{"formula": "Hf3ZrSe8", "sg": "P-3m1", "xc": "DD-r²SCANH", "calculated VBM–CBM gap [eV]": 1.17}